Calculated properties

ordered Y2SbTe0.5Se0.5 (space group P2/m) was studied in r2SCAN+rVV10, where its imaginary part of the interband dielectric function at 0.5 eV equals 6.5, its imaginary part of the interband dielectric function at 0.75 eV equals 2.3, its imaginary part of the interband dielectric function at 1 eV equals 1.2, its imaginary part of the interband dielectric function at 1.25 eV equals 0.95, its imaginary part of the interband dielectric function at 1.5 eV equals 2.3 and its imaginary part of the interband dielectric function at 2 eV equals 4.3. NiTi2Ge2 (space group C2/m) was studied in r2SCAN meta-GGA, where its Vzz at the Ni nucleus equals 1.80 ×10²¹ V/m², its η of the EFG at Ni equals 0.40, its Ni quadrupolar coupling constant CQ (absolute value) equals 7.05 MHz and its highest zero-field quadrupole resonance frequency of the Ni nuclei equals 3.61 MHz. Na2HfB2O6 (space group R-3) was studied in r2SCAN meta-GGA, where its heat of formation equals -2.83 eV/atom. LiCdF3 (space group P6322) was studied in r2SCAN meta-GGA, where its n-type DOS effective mass equals 0.55 m0, its NC (300 K) equals 1e+19 per cm³, its energy of the next conduction band above the lowest one equals 4.45 eV, its effective mass (holes) equals 2.4 m0, its valence-band density-of-states effective mass equals 3.4 m0 and its effective density of states at the valence band edge at 300 K equals 1.6e+20 per cm³.